MgPd4Au4 [I4/mmm] by r2SCAN → V/N 16.1 Å3/atom